Simulation summary

DFT-HSE06 gives interstitial Ar in ferroelectric LiNbO3 (space group R3c) (remark: the guest may have taken a host atom's site) a nearest-neighbour Ar–Li distance, charge state +4 of 2.26 angstrom, a nearest-neighbour Ar–Li distance, charge state +2 of 2.21 angstrom and a nearest-neighbour Ar–O distance, charge state 0 of 2.41 angstrom.